DFT results

Calculations on the point defect P_C in antifluorite Mg2C with r2SCAN with HSE06 band edges yield a transition level ε(+/0) measured from the VBM of 1.38 eV and a transition level ε(+/0) measured down from the CBM of 0.02 eV. Calculations on the point defect V_S in Mg2CdZnS4 (space group I-42m) with DD-RSH-CAM yield a transition level ε(2+/0) measured from the VBM of 2.41 eV, a transition level ε(2+/0) measured down from the CBM of 1.90 eV, a transition level ε(0/−) measured from the VBM of 4.29 eV and a transition level ε(0/−) measured down from the CBM of 0.02 eV. Calculations on Ca vacancy in SrCa2Te3 (space group Immm) with r2SCAN+rVV10 with HSE06 band edges yield a transition level ε(−/2−) measured from the VBM of 0.56 eV and a transition level ε(−/2−) measured down from the CBM of 1.77 eV. Calculations on C on Sb's site in BaAgSb (space group P63/mmc) with HSE06 hybrid DFT yield a transition level ε(0/−) measured from the VBM of 0.00 eV and a transition level ε(0/−) measured down from the CBM of 0.51 eV. Calculations on the Mg_In-Mo_In associate in bixbyite In2O3 (space group Ia-3) with r2SCAN meta-GGA yield a transition level ε(2+/+) measured from the VBM of 1.45 eV. With r2SCAN with HSE06 band edges, we obtain for the point defect Nb_Hf in KHfS2F (space group P21/m) a transition level ε(0/−) measured from the VBM of 2.46 eV and a transition level ε(0/−) measured down from the CBM of 0.29 eV. With HSE06 hybrid DFT, we obtain for the point defect V_O in Zn2WO4 (space group C2/c) a transition level ε(−/2−) measured from the VBM of 1.40 eV and a transition level ε(−/2−) measured down from the CBM of 0.47 eV. Calculations on the point defect Sb_Ge in chalcopyrite BeGeAs2 with r2SCAN with HSE06 band edges yield a transition level ε(+/0) measured from the VBM of 1.08 eV and a transition level ε(+/0) measured down from the CBM of 0.21 eV. Calculations on the point defect V_Al in In3AlP4 (space group P-43m) with r2SCAN with HSE06 band edges yield a transition level ε(3+/+) measured from the VBM of 0.38 eV, a transition level ε(3+/+) measured down from the CBM of 1.62 eV, a transition level ε(+/3−) measured from the VBM of 1.23 eV and a transition level ε(+/3−) measured down from the CBM of 0.78 eV. Calculations on the point defect Ru_Si in Si2ON2 (space group Cmc21) with r2SCAN with HSE06 band edges yield a transition level ε(2+/+) measured from the VBM of 0.22 eV, a transition level ε(2+/+) measured down from the CBM of 6.38 eV, a transition level ε(+/0) measured from the VBM of 1.76 eV, a transition level ε(+/0) measured down from the CBM of 4.84 eV, a transition level ε(0/−) measured from the VBM of 3.75 eV and a transition level ε(0/−) measured down from the CBM of 2.85 eV. Calculations on the point defect V_N in chalcopyrite BeGeN2 with r2SCAN with HSE06 band edges yield a transition level ε(+/0) measured from the VBM of 3.13 eV, a transition level ε(+/0) measured down from the CBM of 1.33 eV, a transition level ε(0/−) measured from the VBM of 3.83 eV and a transition level ε(0/−) measured down from the CBM of 0.63 eV. With r2SCAN meta-GGA, we obtain for the Al_Si-V_Si associate in 4H-SiC (remark: Al_Si–v_Si(0) can rearrange into a lower defect; Al_Si–v_Si(-1) can rearrange into a lower defect; Al_Si–v_Si can rearrange into a lower defect) a transition level ε(0/−) measured from the VBM of 0.37 eV. Calculations on Eu on Tm's site in TmOI (space group P4/nmm) with r2SCAN+rVV10 with HSE06 band edges (remark: 4f levels left out) yield a transition level ε(0/−) measured from the VBM of 1.95 eV and a transition level ε(0/−) measured down from the CBM of 2.32 eV. With r2SCAN+rVV10 with HSE06 band edges, we obtain for C on As's site in K3Al2As3 (space group P21/m) (site 2e at 0.31 0.25 0.47) (remark: further charges may be stable) a transition level ε(0/−) measured from the VBM of 0.61 eV and a transition level ε(0/−) measured down from the CBM of 1.47 eV. Calculations on the point defect Al_Mg in MgHgZn2S4 (space group I-42m) with r2SCAN with HSE06 band edges yield a transition level ε(+/0) measured from the VBM of 2.65 eV and a transition level ε(+/0) measured down from the CBM of 0.03 eV. Calculations on the point defect Pm_Ba in Ba4Sn3O10 (space group I4/mmm) (site 4e at 0 0 0.3) with r2SCAN with HSE06 band edges (remark: 4f levels left out) yield a transition level ε(+/0) measured from the VBM of 3.11 eV and a transition level ε(+/0) measured down from the CBM of 0.01 eV. With r2SCAN with HSE06 band edges, we obtain for the point defect N_S in LaCuS2 (space group P21/c) (site 4e at 0.09 0.73 0.5) (remark: further charges may be stable) a transition level ε(+/−) measured from the VBM of 0.33 eV and a transition level ε(+/−) measured down from the CBM of 1.87 eV. Calculations on N on Te's site in AgZnGaTe3 (space group Cm) (site 2a at 0.83 0 0.08) with HSE06 hybrid DFT yield a transition level ε(0/−) measured from the VBM of 0.03 eV and a transition level ε(0/−) measured down from the CBM of 0.94 eV. With HSE06 hybrid DFT, we obtain for the point defect V_Pd in Rb2Pd3Se4 (space group Fddd) (site 8a at 0.12 0.12 0.12) a transition level ε(2+/+) measured from the VBM of 0.06 eV, a transition level ε(2+/+) measured down from the CBM of 1.57 eV, a transition level ε(+/0) measured from the VBM of 0.49 eV, a transition level ε(+/0) measured down from the CBM of 1.14 eV, a transition level ε(0/−) measured from the VBM of 0.87 eV and a transition level ε(0/−) measured down from the CBM of 0.76 eV. With r2SCAN with HSE06 band edges, we obtain for the point defect Nd_Ti in TiSi2O6 (space group C2/c) (remark: further charges may be stable; 4f levels left out) a transition level ε(0/−) measured from the VBM of 1.77 eV and a transition level ε(0/−) measured down from the CBM of 3.44 eV. Calculations on the point defect F_i in InGaZnO4 (space group P2/m) (an ordered alloy) with r2SCAN meta-GGA (remark: F_i(+1) can rearrange into a lower defect; F_i can rearrange into a lower defect) yield a transition level ε(2+/+) measured from the VBM of -0.39 eV and a transition level ε(+/0) measured from the VBM of -0.15 eV. Calculations on the point defect In_Ge in Ge-I with r2SCAN with HSE06 band edges yield a transition level ε(0/−) measured from the VBM of 0.06 eV and a transition level ε(0/−) measured down from the CBM of 0.71 eV. When Ge (Fd-3m) is measured, the defect level above the valence band is 0.011 eV (for In, acceptor, substitutional) and the defect level above the valence band is 0.011 eV (for In, 298 K, acceptor). Calculations on Si on Y's site next to Zr on Y's site in cubic Y2O3 (space group Ia-3) with HSE06 hybrid DFT yield a transition level ε(3+/2+) measured from the VBM of 0.51 eV, a transition level ε(3+/2+) measured down from the CBM of 5.14 eV, a transition level ε(2+/0) measured from the VBM of 4.34 eV, a transition level ε(2+/0) measured down from the CBM of 1.32 eV, a transition level ε(0/−) measured from the VBM of 5.07 eV and a transition level ε(0/−) measured down from the CBM of 0.59 eV. With DD-RSH-CAM, we obtain for the point defect V_O in Cd4OS3 (space group Pmn21) (remark: further charges may be stable) a transition level ε(2+/0) measured from the VBM of 1.41 eV and a transition level ε(2+/0) measured down from the CBM of 0.92 eV.